First-principles data

Calculations on an F atom (in F3Si; bonded to Si; one of 3 alike) of reacted SiF4 (split into F3Si (on N) and F (on Si)) on amorphous Si3N4 with 4.3 NH2 and 4.3 NH per nm² (coverage 0.86 per nm²) with r2SCAN+rVV10 (remark: one small patch, and a learned potential made the glass; the surface is metastable, as it has a lower form; other products may be lower) yield a F–Si bond length of 1.59 Å and a vertical position with respect to the top non-H surface atom prior to adsorption of 0.8 Å. Calculations on the rock-salt phase of MgO ((111) film clamped to the lattice of NbN, space group R-3m) with DFT (LDA) (remark: not checked against measurements) yield an E(strained) − E(stress-free) of 95.5 meV per formula unit, a mean in-plane stress σ∥ (tension positive) of 16.5 GPa and a biaxial strain ε (ε > 0 for tension) of 4.72 %.